Calculated properties

monoclinic HfO₂ in P2₁/c, monoclinic, substitutional selenium impurity at the oxygen site, at the O site with 4 Hf neighbors (average distance 2.20 Å), spin moment 1 μB in the +5 charge state and 0 μB in the +4 charge state
functional: HISS
remark: it has rearranged away from the named sites; one charge is never the lowest (negative U); an unsure charge correction; such values missed their lab check
vertical emission energy if radiative (electron capture at charge +5): 5.12 eV